Pd adatom on free-standing DV-graphene with 4 rim C atoms exchanged for O / HSE06+rVV10 on r²SCAN+rVV10 geometries (remark: the same calculation in r2SCAN+rVV10 missed its lab check) / binding energy at the most stable site, relative to the free atom (positive = bound) 1.34 eV / saddle-point energy for passing through, measured from the free-atom limit 1.18 eV / most favorable site energy, adatom on the perfect sheet as reference -0.15 eV / energy at the top of the pass-through path measured from the adatom state on the pristine monolayer 2.37 eV
Mn adatom on freestanding 1T-PtSe2 (monolayer) with an isolated Pt vacancy / rev-vdW-DF2 on r²SCAN+rVV10 geometries (remark: the same calculation in r2SCAN+rVV10 missed its lab check; may not be converged; the atom pulls one of the sheet's from its place; a much deeper state that heals the lattice may be missing) / binding energy at the most stable site, relative to the free atom (positive = bound) 7.01 eV / most favorable site energy, adatom on the perfect sheet as reference -5.09 eV
In single atom + V_S(top) in free-standing 1H-TaS2 monolayer / r²SCAN+rVV10 on rev-vdW-DF2 geometries (remark: this method missed its lab check; noisy, as this method makes the sheet falsely magnetic; a site away from the opening is lower) / binding energy at the most stable site, relative to the free atom (positive = bound) 2.78 eV / most favorable site energy, adatom on the perfect sheet as reference 0.26 eV
Ag (Fm-3m), Ga-In pair (Ga on Ag's site and In on Ag's site), 108-site supercell / DFT-r2SCAN (remark: this method missed its lab check on indium's pairs in Cu and Ag) / maximum binding energy among the configurations examined (attraction positive) 0.006 eV